Calculated properties

formula; symmetry; functional; elastic stiffness constant C46 [GPa]
Cl11CsHg5; C2/m, monoclinic; r2SCAN+rVV10; 0.1